First-principles data

- SrAuAl [P-6m2]: r²SCAN ε′(633 nm) -12, imaginary permittivity ε″ at 633 nm 9.4
- Sc6Pt5Ga [P2/m]: r²SCAN wavelength at the reflectance minimum 420 nm, reflectance at the dip 25 %
- NiVO4 [Imma]: r2SCAN+U shear modulus 83.5 GPa, Young's modulus 211 GPa, lateral contraction ratio ν 0.27, mass per unit volume 4.86 g/cm3, bulk modulus B 133 GPa, universal elastic anisotropy index 1.7
- Sr4Fe3InO12 [Im-3m]: r2SCAN+U Sr 4d partial density of states at the Fermi level per eV per Sr atom 0.002, Fe 3d partial density of states at the Fermi level per eV per Fe atom 0.091, In 5s partial density of states at the Fermi level per eV per In atom 0.013, In 5p partial density of states at the Fermi level per eV per In atom 0.005, O 2p partial density of states at the Fermi level per eV per O atom 0.11